Calculated properties

When the reaction RuCp2* → Ru(Cp)* + (Cp)* on Al-terminated RuAl(100) precovered with 3.1 CH3CH(CH2)CH3 per nm² (simulation cell of 1.61 nm² in the surface plane) is calculated with harmonic transition-state theory on RPBE//rev-vdW-DF2 (remark: DFT didn't follow the whole path; may be too fast, as any rise to the separated fragments isn't counted; the reactant is unbound in this method, so this means little), the log10 k_fwd (s⁻¹) at 200 °C is -22.1, the log10 k_fwd (s⁻¹) at 300 °C is -16.0 and the log10 k_fwd (s⁻¹) at 400 °C is -11.7. We ran r²SCAN ΔSCF on an O atom (neighbours Zn at 1.94 Å (which has 4 O), Zn at 1.96 Å (4 O), Zn at 2.01 Å (4 O), Zn at 2.01 Å (3 O); 2.4 Å from the defect) at an O vacancy (charge 0; the missing O was bonded to 2 In and 1 Zn; nearest metals Zn at 1.2 Å, In at 1.9 Å, In at 2.1 Å, Zn at 3.2 Å and Zn at 3.4 Å) in a-In-Zn-O (cation ratio In:Zn = 1:3) (remark: not checked against measurements; a learned potential made the glass) and found that its O 1s core-level binding energy shift relative to the O average in the defect-free film is 0.20 eV. When a surface Ni atom (bonded to 9 Ni, and to Zn of the adsorbate; level with the adsorbate-free surface's top heavy atom; one of 3 alike) beside the adsorbed product of the step ZnEt2 → ZnEt* + Et* on Ni(111) (clean surface) (surface coverage 1.20 nm⁻²) is calculated with PBEsol ΔSCF on r²SCAN+rVV10 geometries (remark: its lab check passed, but had no case like this; its calibration, in a metal, may not carry over; the product may have lower forms; about the mean of a spin-split line), the Ni 2p3/2 binding energy (referenced to the Fermi level, calibrated to one measured line) is 851.91 eV. When TS2 of the aqueous Si(OH)2F-OSiH3 + F⁻ reaction (Si–O cleavage, cluster model of SiO2) (no further explicit waters, etchant at 1 mol/L, associative path; at this point: Si-O breaks) is calculated with B3LYP-D4/C-PCM, the silicon–oxygen separation along the bond to the leaving group is 2.568 angstrom and the imaginary-mode frequency νi (magnitude) is 136 1/cm.